Calculated properties

hexagonal LaBN2 (space group No. 174)
functional: r2SCAN
remark: without LO-TO splitting
maximum zone-center phonon frequency (no LO-TO splitting): 1231 cm⁻¹

trigonal Y2O2(CN2) (yttrium oxide carbodiimide) (space group No. 164)
functional: r2SCAN+rVV10
remark: without LO-TO splitting
maximum zone-center phonon frequency (no LO-TO splitting): 2135 cm⁻¹